DFT results

crystal  space group  system  theory  remark  surface energy [J/m2]
Ca2RuTcO6  P2_1/c  (211) face  r²SCAN  -  1.48
tetragonal silicon disulfide  -  (101) face  r²SCAN  -  0.76
YCuZrS4  Imma  (011) face  r²SCAN  -  0.64
ordered Cs2SbI1.5Cl4.5  P4mm  (201) face  r²SCAN  may be polar  0.10
TiTa2W2B4C3  P-6m2  (10-13) face  r²SCAN  -  3.28
Cs4(CN)I3  R3m  (01-12) face  r²SCAN  -  0.12
MgBe(SeO4)2  P-4  (001) surface  r²SCAN  -  0.65
Mg3Nb15Sn2  P-4m2  (001) face  r²SCAN  -  1.84
Li2VMo3N6  P6_3/mcm  (11-22) face  r²SCAN  -  2.38
NaSrP  P-62m  (10-11) surface  r²SCAN  may be polar  0.72
Ba3GaAs3  Pnma  (011) face  r²SCAN  -  0.56
vanadium pentoxide (V2O5)  Cc  (11-2) face  r²SCAN  -  0.32
CeCoB4  P4/mmm  (101) face  r²SCAN  -  2.41
Sr2FeRuO6  C2/m  (110) face  r²SCAN  -  1.39
L12 FeNi3  -  (111) face  r²SCAN  -  2.26
arsenic pentafluoride (AsF5)  I4/m  (101) face  r2SCAN+rVV10  perhaps lowered by a distortion  0.16
ZnZrN2  I4_1/amd  (100) face  r²SCAN  -  1.22
barium sulfate (BaSO4)  P-43m  (100) face  r²SCAN  perhaps lowered by a distortion  2.21
Ta3W  P4/nmm  (110) surface  r²SCAN  -  2.76
ThVO4  I41/amd  (310) surface  r²SCAN  -  0.88
CrCoNiCuH4  I-4m2  (001) face  r²SCAN  -  1.13
YFeC  P4_2/mmc  (102) face  r²SCAN  -  1.59
NbNiSi  Cmcm  (023) face  r²SCAN  -  2.61
Cu8O11  Fdd2  (110) surface  r²SCAN  -  1.49
magnesium telluride (MgTe)  P-3m1  (0001) face  r2SCAN+rVV10  -  0.11
ScRuIr5SnB  Imm2  (112) face  r²SCAN  -  2.37
LaNdMn2As2Te2  Pmm2  (103) face  r2SCAN+rVV10  may be polar  1.09
FePt2Cu  I4/mmm  (112) face  r²SCAN  -  1.86
MnAlO2  R-3m  (0001) surface  r²SCAN  may be polar  1.93
CuZnSiPSe2  I-42d  (103) face  r2SCAN+rVV10  may be polar  0.79
C15 ScFe2  -  (331) face  r²SCAN  -  2.10
V5Si3  I4/mcm  (211) surface  r²SCAN  -  2.61